DFT results

[DFT-r2SCAN] Pr2SnS5 (Pbam), at 600 K: frequency below which heat is carried in 100 nm grains (50%) = 70 cm-1, frequency below which heat is carried in 100 nm grains (90%) = 168 cm-1
[DFT-r2SCAN] La2O2S (P63/mmc), at 300 K: frequency below which heat is carried in 100 nm grains (50%) = 83 cm-1, frequency below which heat is carried in 100 nm grains (90%) = 164 cm-1
[r²SCAN+rVV10] ZrSeS2 (P21/m), at 600 K: frequency below which heat is carried in 100 nm grains (50%) = 72 cm-1, frequency below which heat is carried in 100 nm grains (90%) = 168 cm-1
[DFT-r2SCAN] Ca2GaNbO6 (P21/c), at 300 K: frequency below which heat is carried in 100 nm grains (50%) = 99 cm-1, frequency below which heat is carried in 100 nm grains (90%) = 282 cm-1
[DFT-r2SCAN] aluminum chromium sulfide (AlCr5S8) (F-43m), at 600 K: frequency below which heat is carried in 100 nm grains (50%) = 76 cm-1, frequency below which heat is carried in 100 nm grains (90%) = 193 cm-1
[DFT-r2SCAN] potassium calcium ruthenium oxide (K3Ca2RuO6) (C2/m), at 600 K: frequency below which heat is carried in 100 nm grains (50%) = 83 cm-1, frequency below which heat is carried in 100 nm grains (90%) = 274 cm-1
[r²SCAN+rVV10] SnSiS3 (P21/c), at 300 K: frequency below which heat is carried in 100 nm grains (50%) = 38 cm-1, frequency below which heat is carried in 100 nm grains (90%) = 460 cm-1
[r²SCAN+U] LiCoSO4F (P-1), at 300 K: frequency below which heat is carried in 100 nm grains (50%) = 71 cm-1, frequency below which heat is carried in 100 nm grains (90%) = 203 cm-1